Computed values

With HSE06, we obtain for nitrogen substituting for oxygen in amorphous InGaZnO4 (fourfold O site in the pristine host, with Zn at 1.91 Å and In at 2.09, 2.18 and 2.27 Å) (remark: a learned potential made the glass; not checked against measurements, and a related check on crystals missed; a single hole may be bound too weakly; one site in one model) a (+/0) thermodynamic transition level below the conduction band edge of 1.76 eV, a (0/-) thermodynamic transition level below the conduction band edge of 1.22 eV, a (+/0) thermodynamic transition level above the valence band edge of 0.89 eV and a (0/-) thermodynamic transition level above the valence band edge of 1.43 eV.